First-principles data

| crystal | symmetry | case | theory | remark | result |
|---|---|---|---|---|---|
| Y2ZrIr3 | P4/mmm | - | DFT (PBEsol) | - | volume 18.8 Å³/atom |
| MgGa2Te4 | I422 | - | AM05 | - | calculated band gap 0.00 eV |
| Al9Ga3N2 | P-3m1 | - | HSE06 hybrid DFT | - | calculated band gap 0.00 eV |
| trigonal MoPt4S6Se4 | P3m1 | - | DFT-LDA | doubtful: it includes the strain energy of another functional's geometry | formation energy -0.52 eV/atom |
| trigonal SiGe2C | P3m1 | - | DFT-LDA | - | density of states within about 0.2 eV of the Fermi level 0.271 states/eV per atom |
| trigonal Cd5BeS5Te | P3m1 | - | DFT (PBEsol) | - | shear modulus (Hill average) 8.94 GPa; Young's modulus (Hill average) 25.52 GPa; elastic constant C11 63.13 GPa; elastic constant C12 56.27 GPa; elastic constant C13 45.45 GPa; elastic constant C33 111.4 GPa |
| C10H6O6 | C2/c | at 1.5 GPa | SOGGA11 | doubtful | hole mass (harmonic mean over directions) 3.320 m_e |
| monoclinic Ag2CdSiSe2Te2 | Pc | - | r2SCAN meta-GGA | - | calculated band gap 0.55 eV |
| hexagonal NbTe2 | P-6m2 | -3% uniaxial strain along [1-100], other dimensions held | HISS | - | density of states within about 0.4 eV of the Fermi level 0.625 states/eV per atom |
| rhombohedral LiLu2FeO6 | R-3 | spins 120° spiral | HSE06 hybrid DFT | - | calculated band gap 2.58 eV |
| monoclinic BeMgHgSe3 | Cm | - | TM | - | calculated band gap 1.43 eV |
| ZrMo2SiC4 | P3m1 | +1% biaxial strain in the (11-20) plane | LAK | - | density of states within about 0.2 eV of the Fermi level 0.308 states/eV per atom |
| cubic Li2MgSn | F-43m | - | DFT-LDA | - | density of states within about 0.2 eV of the Fermi level 0.079 states/eV per atom |
| trigonal TeAs2 | P-3m1 | at 1 GPa | rev-vdW-DF2 | - | volume 24.5 Å³/atom |
| hexagonal Cs2WO3 | P-62c | - | evGW+BSE | - | binding energy of the lowest direct exciton 2.560 eV; refractive index at 589 nm with excitons 1.723 |
| rhombohedral Cu3In2Sn3 | R-3m | - | HSE06 hybrid DFT | doubtful: it relaxed to a cell whose proportions differ from the given one's by over 8% | density of states within about 0.2 eV of the Fermi level 0.289 states/eV per atom |